Crystal	Symmetry	System	Theory	Unit cell dimension a [Å]	Cell length b [Å]	c [Å]	Average distance from the dopant site to its nearest neighbor [Å]	Volume change per atom [%]
ScTiNi	Pnma	Ta on the Sc site (Ta$_{\mathrm{Sc}}$), substitution level 1/8	r²SCAN	6.213	4.311	7.377	2.453	-1.575